## MnGe2O6 (P42/mnm)
r2SCAN+U results
hole mass (in the ab plane): 1.3 m_e
hole mass (along c): 1.9 m_e

## 6H-CdI2 (P3m1)
r2SCAN+rVV10 results
hole mass (in the ab plane): 1.1 m_e
hole mass (along c): 3.2 m_e

## Ag2VF6 (P21/c)
r2SCAN+U results
hole mass (at 8° from the normal to the ab plane): 12 m_e
hole mass (along b): 21 m_e
hole mass (at 8° from a): 30 m_e

## RbAtF2 (R-3m)
r²SCAN results
hole mass (in the ab plane): 1.6 m_e
hole mass (along c): 31 m_e

## BaAg4S3 (Cmcm)
r²SCAN results
hole mass (along a): 0.18 m_e
hole mass (along c): 1.1 m_e
hole mass (along b): 2.3 m_e

## tetragonal RbCrF3 perovskite
r2SCAN+U results
hole mass (in the ab plane): 4.8 m_e
hole mass (along c): 26 m_e

## PaPuO4 (I41/amd)
r²SCAN results
hole mass (in the ab plane): 8.0 m_e
hole mass (along c): 11 m_e

## Sr2AuP (P21/m)
r2SCAN+rVV10 results
hole mass (at 8° from c): 0.65 m_e
hole mass (at 8° from the normal to the bc plane): 1.1 m_e
hole mass (along b): 1.1 m_e

## brannerite-type MnV2O6
r2SCAN+U results
hole mass (at 33° from c): 0.83 m_e
hole mass (at 33° from the normal to the bc plane): 1.3 m_e
hole mass (along b): 9.6 m_e

## ZnBeS2 (Pna21)
r²SCAN results
hole mass (along a): 0.88 m_e
hole mass (along b): 0.95 m_e
hole mass (along c): 1.6 m_e

## Cs3ScV2O8 (P-3m1)
r²SCAN results
hole mass (in the ab plane): 5.1 m_e
hole mass (along c): 3.9 m_e

## La3PO3 (C2/m)
r²SCAN results
hole mass (along b): 0.21 m_e
hole mass (at 5° from c): 10 m_e
hole mass (at 5° from the normal to the bc plane): 17 m_e